Crystal	Space group	lab value	Theory	Remark	Net moment [μB/atom]
ordered BeTe$_{0.5}$S$_{0.5}$	Pna2$_1$	-	r2SCAN+rVV10	-	0.00
InAl4N5	Cmc21	-	HSEsol	-	0.00
Ta$_3$Co$_{20}$B$_6$	Fm$\bar{3}$m	-	r²SCAN	-	0.79
Mo9S2	I4/mmm	-	r2SCAN+rVV10	-	0.00
zircon-type AmSiO$_4$	-	-	r²SCAN	the magnetic order is undecided	0.83
Zr$_2$CCl	R$\bar{3}$m	-	r2SCAN+rVV10	-	0.00
orthorhombic Cu2HgSnTe4	Pna2_1	-	r2SCAN+rVV10	-	0.00
ordered SrGe$_{0.5}$Si$_{0.5}$As$_2$	C2/c	-	r²SCAN	-	0.00
Gd2Hf2O7	Fd-3m	-	r²SCAN	-	0.00
Lu$_7$GeNb$_7$WO$_{32}$	P2	-	r²SCAN	-	0.00
Lu$_4$Ni$_3$Si$_3$I	P6$_3$/mmc	-	r²SCAN	-	0.00
MgAs$_2$O$_6$	P$\bar{3}$1m	-	PBEsol	-	0.00
MnAs	P4/nmm	MnAs (phase not stated): saturation moment per atom = 1.7 μB (extrapolated to 50 at.% As and 0 K)	r²SCAN	-	0.00
ScZrMo4	F-43m	-	r²SCAN	-	0.00
CaSiTeO$_6$	P$\bar{6}$c2	-	r²SCAN	-	0.00
La$_3$SnO$_2$	I4/mmm	-	r2SCAN+rVV10	-	0.00
RuOs$_3$	P$\bar{6}$m2	-	r²SCAN	-	0.00
Tl2Ti2O5	C2/m	-	r²SCAN	-	0.00
Hf9TiSnO21	P-1	-	r²SCAN	-	0.00
CrRh$_2$Se$_4$	C2/m	-	r²SCAN	-	0.00
ZnIn$_2$(P$_2$S$_6$)$_2$	P2	-	r2SCAN+rVV10	-	0.00
Ta$_2$WO$_8$	Cmcm	-	r2SCAN+rVV10	-	0.00
Ti$_4$Ge$_3$	I$\bar{4}$3d	-	r²SCAN	-	0.00
OsIr$_3$Pt$_4$Si$_4$	P$\bar{4}$3m	-	OFR2	-	0.00
PrIr4Hg2B2	P-31m	-	r²SCAN	4f moments left out	0.00
Pd$_{13}$Tl$_3$	Amm2	-	r²SCAN	-	0.00
Nb$_2$VO$_3$	P4/mmm	-	r²SCAN	-	0.00
Sc3Ga5O12	Ia-3d	-	HSE06	-	0.00
MgBeSe$_2$	I$\bar{4}$2d	-	r2SCAN+rVV10	-	0.00
WO$_3$	Ima2	-	r²SCAN	-	0.00
ordered Sr$_{0.25}$Ca$_{0.75}$CuN	Imm2	-	r²SCAN	-	0.00
double perovskite Cs$_2$NaScCl$_6$	Fm$\bar{3}$m	-	r²SCAN	-	0.00